Calculated properties

formula; case; functional; remark; initial-state O 1s binding-energy shift (relative to its element's mean in the defect-free film) [eV]; initial-state O 1s binding-energy shift (relative to the same atom without the defect) [eV]
amorphous InGaZnO4 of low density (5.53 g/cm³); "O atom (bonded to 1 In, 1 Ga and 2 Zn; 3.22 Å from the defect) at an O vacancy (charge +2; the missing O was bonded to 2 In and 1 Ga; nearest metals In at 2.4 Å, In at 2.5 Å, Ga at 2.9 Å, Ga at 3.0 Å and Zn at 3.1 Å)"; DFT (r2SCAN); "not checked against measurements; a learned potential made the glass; without the cell's charged background, about 0.2 eV higher per unit of positive charge; with the core hole its sign may differ"; 0.56; 0.07